DFT results

## low-density a-InGaZnO<sub>4</sub> (ρ = 5.24 g/cm³), Zn atom (neighbours O at 1.94, 1.98, 2.00 and 2.09 Å; nearest metal Zn at 3.26 Å; 4.59 Å from the defect) at an O vacancy holding one H (charge 0; as H on metal; the missing O was bonded to 2 Ga and 1 Zn; nearest metals Ga at 2.1 Å, Ga at 2.5 Å, Zn at 2.7 Å, Ga at 3.4 Å and In at 3.4 Å)
DFT-r2SCAN results
remark: not checked against measurements; a learned potential made the glass; the isotropic part lacks core polarization; this form is never the stable one in HSE06
zinc-67 isotropic hyperfine constant: 17.0 MHz
⁶⁷Zn hyperfine principal value (smallest in magnitude): 16.0 MHz
⁶⁷Zn hyperfine coupling A<sub>yy</sub> (intermediate-magnitude principal value): 16.1 MHz
principal ⁶⁷Zn HFCC (largest in magnitude): 18.8 MHz

## amorphous Ga-Zn-O with Ga:Zn = 1:1, Zn atom (neighbours O at 1.93, 1.99 and 2.00 Å; H at 1.70 Å; nearest metal Zn at 2.80 Å; 1.7 Å from the defect) at an O vacancy holding one H (charge 0; as H on metal; the missing O was bonded to 1 Ga and 2 Zn; nearest metals Zn at 1.6 Å, Ga at 1.9 Å, Zn at 1.9 Å, Ga at 3.3 Å and Ga at 3.4 Å)
HSE06 on r2SCAN geometries results
remark: not checked against measurements; a learned potential made the glass; the isotropic part lacks core polarization; this form is never the stable one in HSE06
zinc-67 isotropic hyperfine constant: 45.8 MHz
⁶⁷Zn hyperfine principal value (smallest in magnitude): 42.7 MHz
⁶⁷Zn hyperfine coupling A<sub>yy</sub> (intermediate-magnitude principal value): 43.2 MHz
principal ⁶⁷Zn HFCC (largest in magnitude): 51.6 MHz

## amorphous Ga-Zn oxide (Ga:Zn = 1:5), Zn atom (neighbours O at 1.92, 1.95, 1.95 and 2.05 Å; nearest metal Ga at 3.06 Å; 5.05 Å from the defect) at an O vacancy holding one H (charge 0; as H on metal; the missing O was bonded to 4 Zn; nearest metals Zn at 2.0 Å, Zn at 2.0 Å, Zn at 2.1 Å, Zn at 2.3 Å and Zn at 3.5 Å)
DFT-r2SCAN results
remark: not checked against measurements; a learned potential made the glass; it may ionize in a larger cell; the isotropic part lacks core polarization; this form is never the stable one in HSE06
zinc-67 isotropic hyperfine constant: 16.0 MHz
⁶⁷Zn hyperfine principal value (smallest in magnitude): 15.0 MHz
⁶⁷Zn hyperfine coupling A<sub>yy</sub> (intermediate-magnitude principal value): 15.5 MHz
principal ⁶⁷Zn HFCC (largest in magnitude): 17.4 MHz